| Formula | Symmetry | Case | experiment | Method | Result |
|---|---|---|---|---|---|
| Sc3HfTaSnB8Sb | P3m1, no. 156 | - | - | r2SCAN | formation energy -0.81 eV per atom |
| CaIrO3-type magnesium metasilicate | - | - | MgSiO3 (enstatite, Pbca): band gap = 8.8 eV (300 K, normal-incidence specular reflectance) | HSE06 | theoretical least direct gap 7.03 eV |
| LiMg2CdAlS5 | Cc | (110) surface | - | r2SCAN+rVV10 | surface energy 0.61 J/m² |
| In3AlN4 | I-42m | - | - | r2SCAN+rVV10 | shear modulus 69 GPa; Young's modulus 181 GPa |
| Mg3WO6 | R-3, no. 148 | - | - | r2SCAN | volume 10.9 Å³ per atom |
| Cs2S3O10 | C2/c, no. 15 | - | - | r2SCAN+rVV10 | magnetic moment 0.00 μB per atom |
| CaSc2Hf2N5 | C2/m, no. 12 | - | - | r2SCAN | magnetic moment 0.00 μB per atom |
| Sr2GaCrO6 | Fm-3m, no. 225 | element: O | - | r2SCAN+U | energy of a vacancy of O in a face 1.66 eV |